Computed values

antifluorite magnesium methanide, biaxially strained by +2.25% in the (110) plane, cell otherwise fixed by PET-OMat-S (machine-learned potential) → strain energy per atom 7.839 meV per atom, average in-plane stress (σxx + σyy)/2 (tensile > 0) 4.220 GPa
Li2CdI4 (space group P-42m), -1.2% biaxial strain parallel to (001) by r²SCAN → strain energy per atom 0.377 meV per atom, average in-plane stress (σxx + σyy)/2 (tensile > 0) -0.140 GPa
RbLi2SbBr6 (space group R-3), +1.6% biaxial strain in the (0001) plane, other dimensions held by LDA → strain energy per atom 2.050 meV per atom, average in-plane stress (σxx + σyy)/2 (tensile > 0) 0.650 GPa
Cs2OsO2F4 (space group C2/m), uniaxial strain ε = -1.2% along [001] by PBEsol → strain energy per atom 0.186 meV per atom, uniaxial stress (tension positive) -0.270 GPa
LiSn2I5 (space group C2), uniaxial strain ε = +2% along [100] by mBEEF (remark: doubtful: the cell may not be fully relaxed) → strain energy per atom 0.191 meV per atom
AgNi2AlO4 (space group I-42m), biaxially strained by +2.4% in the (110) plane, cell otherwise fixed by SevenNet-l3i5 (machine-learned potential) → strain energy per atom 10.21 meV per atom, average in-plane stress (σxx + σyy)/2 (tensile > 0) 5.208 GPa
MgHg5Se4Te2 (space group P3m1), -1% biaxial strain parallel to (0001) by r²SCAN → strain energy per atom 1.523 meV per atom, average in-plane stress (σxx + σyy)/2 (tensile > 0) -0.788 GPa
zinc blende cobalt mononitride, uniaxial ε_[110] = -4.5%, ε⊥ = 0 by PET-OMAD-S (machine-learned potential) → strain energy per atom 20.22 meV per atom, uniaxial stress (tension positive) -16.16 GPa
HfTi3Mo2Pt2 (space group I4mm), -1.2% biaxial strain parallel to (110) by PET-OMat-S (machine-learned potential) → strain energy per atom 3.347 meV per atom, average in-plane stress (σxx + σyy)/2 (tensile > 0) -2.702 GPa
bct Si (space group I4/mmm), +1.5% uniaxial strain along [001] by CHGNet 0.3.0 (machine-learned potential) → strain energy per atom 1.553 meV per atom, uniaxial stress (tension positive) 1.380 GPa
ScGaAl2N4 (space group Pm), -1.5% biaxial strain in the (100) plane by PBEsol → strain energy per atom 5.597 meV per atom, average in-plane stress (σxx + σyy)/2 (tensile > 0) -5.234 GPa
Cd3Hg2Se5 (space group R3m), -0.5% biaxial strain parallel to (10-10) by PBEsol+D3(BJ) → strain energy per atom 0.240 meV per atom, average in-plane stress (σxx + σyy)/2 (tensile > 0) -0.294 GPa
RbYS2 (space group P63/mmc), +1.5% biaxial strain parallel to (10-10) by r²SCAN → strain energy per atom 3.516 meV per atom, average in-plane stress (σxx + σyy)/2 (tensile > 0) 1.343 GPa
wurtzite CdTe (space group P63mc), -1% uniaxial strain along [0001] by LDA → strain energy per atom 0.861 meV per atom, uniaxial stress (tension positive) -0.590 GPa
Cs2HgClBr3 (space group Immm), -0.5% biaxial strain parallel to (100) by r²SCAN → strain energy per atom 0.198 meV per atom, average in-plane stress (σxx + σyy)/2 (tensile > 0) -0.166 GPa
InGaS2Se (space group Cm), +0.75% biaxial strain parallel to (001) by r²SCAN → strain energy per atom 0.565 meV per atom, average in-plane stress (σxx + σyy)/2 (tensile > 0) 0.472 GPa